Simulation summary

Formula & Case & Theory & Remark & Result \\
\hline
surface reaction SiH$_2$CH$_2$CHCH$_2$_ads → SiHCH$_2$CHCH$_2$_ads + H_ads on CoSi(100), Co/Si termination & - & harmonic transition-state theory on RPBE//rev-vdW-DF2 & - & log10(k$_1$/s⁻¹), forward step, T = 200 °C 11.0; log10(k$_1$/s⁻¹), forward step, T = 300 °C 11.4; log10(k$_1$/s⁻¹), forward step, T = 400 °C 11.8 \\
reaction MoOF$_4$* + B* → MoOF$_3$* + BF* on Mo(110) precovered with 23.2 B per nm² & periodic surface cell of 1.12 square nanometres & harmonic transition-state theory on optB88-vdW//rev-vdW-DF2 & the same calculation in rev-vdW-DF2 missed its lab check on clean surfaces' barriers; the barrier may be too high, as the path starts above the reactants' lowest state; the barrier may be too low, as DFT didn't follow the whole path; DFT didn't follow the whole path; may be too fast, as any rise to the separated fragments isn't counted & log10 k$_{fwd}$ (s⁻¹ per site, unit coverages) at 200 °C 5.6; log10 k$_{fwd}$ (s⁻¹ per site, unit coverages) at 300 °C 6.9; log10 k$_{fwd}$ (s⁻¹ per site, unit coverages) at 400 °C 7.7 \\
reaction Ni(tmeda)Cl2* → Ni(CH3N(CH3)CH2CHN(CH3)CH3)Cl2* + H* on Al/Ni-terminated NiAl(110) precovered with 6.1 Cl per nm² & 1.64 nm² cell, tmeda: tetramethylethylenediamine & harmonic transition-state theory on r2SCAN+rVV10//rev-vdW-DF2 & the same calculation in rev-vdW-DF2 missed its lab check on clean surfaces' barriers; the layer rearranges into a higher form than its reference, and a lower one may exist; the search may have missed a lower arrangement of the layer; may be too fast, as any rise to the separated fragments isn't counted; may be bound too weakly, as this method favours another spin & log10(k$_1$/s⁻¹), forward step, T = 200 °C -9.3; log10(k$_1$/s⁻¹), forward step, T = 300 °C -5.3; log10(k$_1$/s⁻¹), forward step, T = 400 °C -2.6; log10 of the unblocked reaction probability per gas-surface encounter at 300 °C (no blocking by the layer) -10.6 \\
the reaction Rh(CH3C(O)CC(CH3)O)* → Rh* + CH3C(O)CC(CH3)O* on Al/Rh-terminated RhAl(110) & - & harmonic transition-state theory on rev-vdW-DF2 & this method missed its lab check on barriers & log10(k$_1$/s⁻¹), forward step, T = 200 °C 10.5; log10(k$_1$/s⁻¹), forward step, T = 300 °C 11.0; log10(k$_1$/s⁻¹), forward step, T = 400 °C 11.3; log₁₀(k_−1/s⁻¹), reverse step, per site with θ = 1 for each reacting adsorbate, T = 300 °C 11.3 \\
reaction C2* → 2 C* on Al-terminated γ-TiAl(110) & - & harmonic transition-state theory on optB88-vdW//rev-vdW-DF2 & the same calculation in rev-vdW-DF2 missed its lab check on barriers; the saddle has no imaginary mode on a rigid slab; the surface itself rearranges; the barrier may be too low, as DFT didn't follow the whole path & log10(k$_1$/s⁻¹), forward step, T = 200 °C 3.7; log10(k$_1$/s⁻¹), forward step, T = 300 °C 5.2; log10(k$_1$/s⁻¹), forward step, T = 400 °C 6.3; log₁₀(k_−1/s⁻¹), reverse step, per site with θ = 1 for each reacting adsorbate, T = 300 °C 2.2 \\
SiCl$_3$N(CH$_3$)$_2$* ⟶ SiCl$_2$N(CH$_3$)$_2$* + Cl* at the Ni-terminated (100) facet of δ-phase Ni$_2$Si (lattice constants b < a < c) & - & harmonic transition-state theory on RPBE//rev-vdW-DF2 & - & log10(k$_1$/s⁻¹), forward step, T = 200 °C 7.9; log10(k$_1$/s⁻¹), forward step, T = 300 °C 8.6; log10(k$_1$/s⁻¹), forward step, T = 400 °C 9.2; log₁₀(k_−1/s⁻¹), reverse step, per site with θ = 1 for each reacting adsorbate, T = 300 °C -0.3; log10 of the reaction probability per incident gas molecule at 300 °C -11.1 \\
reaction Ir(chd)* + O* → Ir* + cyclo[CH(O)CHCH2CH2CHCH]* on Ir(111) & chd: 1,3-cyclohexadiene & harmonic transition-state theory on rev-vdW-DF2 & this method missed its lab check on barriers; the saddle is only one stage's, and another may be higher; a much lower path may exist; DFT didn't follow the whole path & log10 k$_{fwd}$ (s⁻¹ per site, unit coverages) at 200 °C -11.1; log10 k$_{fwd}$ (s⁻¹ per site, unit coverages) at 300 °C -7.2; log10 k$_{fwd}$ (s⁻¹ per site, unit coverages) at 400 °C -4.4; log₁₀(k_−1/s⁻¹), reverse step, per site with θ = 1 for each reacting adsorbate, T = 300 °C 3.8 \\
the reaction Ru(cymene)(chd)* → Ru(cyclo[CH2CHCHCHCHCH])(cymene)* + H* on Ru(10-15) & chd: 1,3-cyclohexadiene, cymene: p-cymene & harmonic transition-state theory on rev-vdW-DF2 & this method missed its lab check on barriers & log10(k$_1$/s⁻¹), forward step, T = 200 °C 13.0; log10(k$_1$/s⁻¹), forward step, T = 300 °C 13.0; log10(k$_1$/s⁻¹), forward step, T = 400 °C 13.0; log₁₀(k_−1/s⁻¹), reverse step, per site with θ = 1 for each reacting adsorbate, T = 300 °C 7.1; log10 of the reaction probability per incident gas molecule at 300 °C 0.0 \\